Calculated properties

| Crystal | Space group | System | Functional | Result |
|---|---|---|---|---|
| ruthenium monosilicide | P63/mmc, #194 | relaxed from the NiAs structure type | DFT (r2SCAN) | volume 14.1 Å³ per atom |
| hcp titanium | - | +1.5% [11-20] uniaxial strain | PET-OMat-S (machine-learned potential) | energy relative to the unstrained cell 2.530 meV/atom; uniaxial stress, positive in tension 2.530 GPa |
| Al2PAs | R3m | - | DFT (PBE) | lattice constant a 3.972 Å; lattice constant c 19.47 Å; density 2.994 g/cm³; mean distance to the nearest neighbour 2.410 Å |
| L12 PtAu3 | - | -1% [111] uniaxial strain | DFT (r2SCAN) | calculated band gap 0.00 eV |